Simulation summary

Q: What does PET-MAD-S 1.6+D3(BJ) (machine-learned potential) give for LiBiNF in No. 160?
A: The ΔE_f is -1.1 eV atom⁻¹.

Q: What does SCAN give for Si5C4Ge in I-4m2 (+1% uniaxial strain along [001])?
A: The calculated bandgap is 0.0 eV.